Calculated properties

Task: estimate the r²SCAN result for Au6PtPd2 (space group C2/m).
Answer: average net Bader charge per Pd atom 0.07 e, average net Bader charge per Pt atom -0.08 e and average net Bader charge per Au atom -0.01 e

Task: estimate the r²SCAN result for MgAgSrF6 (space group P42nm).
Answer: average net Bader charge per Ag atom 1.29 e, average net Bader charge per Sr atom 1.73 e, average net Bader charge per Mg atom 1.80 e and average net Bader charge per F atom -0.80 e

Task: estimate the r2SCAN+rVV10 result for NiSbSe4 (space group P2/m).
Answer: average net Bader charge per Ni atom 0.57 e, average net Bader charge per Sb atom 1.19 e and average net Bader charge per Se atom -0.44 e

Task: estimate the r²SCAN result for LiLaO2 (space group P21/c).
Answer: average net Bader charge per Li atom 0.88 e, average net Bader charge per La atom 2.06 e and average net Bader charge per O atom -1.47 e